Simulation summary

[PBEsol + Kubo-Greenwood] cubic ruthenium monoaluminide in Pm-3m, No. 221, randomly placed W atoms on Al sites, c = 6.1/100 per lattice site, or 12% relative to Al sites only, static ions, directional average: residual (zero-temperature) resistivity = 32.6 micro-ohm cm, residual electrical resistivity normalized by defect concentration = 5.3 μΩ cm per % of sites